First-principles data

When Ag diffusion along the Σ11 (113)[1-10] symmetric tilt grain boundary in fcc Rh is calculated with PBEsol (remark: the same calculation in r2SCAN missed its lab check), the segregation energy relative to the most stable site in bulk Rh (negative = favourable) is -0.35 eV.